When YGa<sub>3</sub>As<sub>2</sub>N<sub>2</sub> (Pmm2) is calculated with PET-MAD-S 1.6 (machine-learned potential), the YGa<sub>3</sub>N<sub>4</sub>–YGa<sub>3</sub>As<sub>4</sub> mixing energy (Pmm2 endmembers as reference) is 131.1 meV per atom.